r²SCAN gives a Ga atom (bonded to 4 O; 3.39 Å from the defect) at an O vacancy (charge +2; the missing O was bonded to 2 In and 1 Ga; nearest metals In at 2.3 Å, In at 2.5 Å, Ga at 3.0 Å, In at 3.2 Å and Ga at 3.4 Å) in glassy InGaZnO4 (remark: not checked against measurements; a learned potential made the glass; without the cell's charged background, about 0.2 eV higher per unit of positive charge; with the core hole its sign may differ) an initial-state Ga 1s binding energy relative to the average for gallium in the defect-free film of -0.16 eV and an initial-state Ga 1s core-level shift (CLS) from the same atom's binding energy in the pristine structure of -0.21 eV.